crystal	case	method	remark	⁶⁷Zn quadrupolar coupling constant C_Q [MHz]	quadrupolar asymmetry parameter η_Q
amorphous In-Zn oxide (In:Zn = 1:3)	Zn atom (bonded to 4 O at 1.93 to 2.14 Å), defect-free, quenched sample 7	DFT-r2SCAN	such values missed their lab check; a learned potential made the glass	20.4	0.76